First-principles data

Task: estimate the DFT-r2SCAN result for Na3CrH7 [Cm].
Answer: average Bader volume of Na 9.4 Å3, average Bader volume of Cr 10.0 Å3 and average Bader volume of H 10.5 Å3

Task: estimate the DFT-r2SCAN result for La8Zn2Ge [#12].
Answer: unscreened plasma energy of the conduction electrons 2.21 eV, minimum principal-axis bare plasma energy ħω_p,min 1.94 eV, lowest-energy plasmon 11.23 eV, −ε′/ε″ (633 nm) 0.42, α_s (opaque sample) 33 % and luminous transmittance T_lum for a 10 nm thin film 21 %

Task: estimate the DFT-r2SCAN result for WMoSi4 [C2/m].
Answer: density of states at the Fermi level with spin-orbit coupling 0.07 per eV per atom

Q: What does DFT-r2SCAN give for LaRuAl3 [#194]?
A: The plasma frequency is 1.89 eV, the root mean square (RMS) electron velocity on the Fermi surface is 3.65 ×10⁵ m/s, the ρ_0λ product is 51.5 ×10⁻¹⁶ Ω m², the plasma frequency along the direction where it is lowest is 1.54 eV, the highest plasma frequency ω_p in any direction is 2.43 eV and the resistivity–mean free path product along the best axis is 30.0 ×10⁻¹⁶ Ω m².